compound	space group	theory	formation energy from the elements [eV/atom]
LuN3Re	Pnma	r2SCAN	-0.85
Ta7C	C2/m	r2SCAN	-0.23
KO5PV	P4/n	r2SCAN+U	-2.55
CrCuFeO3	P-3	r2SCAN+U	-1.61
CdFe2Te4	I-42m	r2SCAN	-0.14
HfMnNiZn2Ge4	P-4m2	r2SCAN	-0.20
Ga2ReN3	P63/mmc	r2SCAN	-0.11
Al4CoFe	I4_1/amd	r2SCAN	-0.34